Calculated properties

Compound  Symmetry  Method  B0 [GPa]
Sn₁₇Ge₆  I-43m, #217  r²SCAN  43
Ta₂PtC  P6₃/mmc, #194  r²SCAN  270
Nd3WCr2B12  Cmmm  r²SCAN  198
MoRe₃B₄  P3m1, #156  r²SCAN  316